formula  case  functional  remark  stable charge with the Fermi level at the VBM of 4H-SiC [e]  stable charge with the Fermi level at the CBM of 4H-SiC [e]
C vacancy near the interface of SiO2 on 4H-SiC(11-20)  3.8 Å into the 4H-SiC from interface 2, at a site bonded to 4 Si  HISS  one site in one model; shallow levels aren't counted; includes a wider rearrangement of the stack; the carrier is trapped on other atoms nearby  2  -2